Computed values

Zn2AlSb(OH)12 (P-3) by r2SCAN+rVV10 => energy offset between the first and second valence bands 0.35 eV
C13H19ClGeN2 (P-1) by r2SCAN+rVV10 => energy offset between the first and second valence bands 0.06 eV
C13H11FO4 (P-1) by r2SCAN+rVV10 => energy offset between the first and second valence bands 0.01 eV
Na2Ca(CO3)2 (R-3) by r2SCAN meta-GGA => energy offset between the first and second valence bands 0.06 eV